{"compound": "clean tungsten (110) surface", "system": "reaction [CH3S]* + HfCl4 → Cl* + [CH3S]HfCl3 at a full inhibitor layer of methanethiol (bound by MeSH → CH3S* + ½ H2; 8.1 per nm²), less one molecule per cell,, 1.48 nm² of surface per supercell", "method": "r2SCAN+rVV10", "remark": "not checked against measurements; the reference layer relaxed to a lower form", "reaction energy from the separated reactants to the separated products [eV]": 1.02}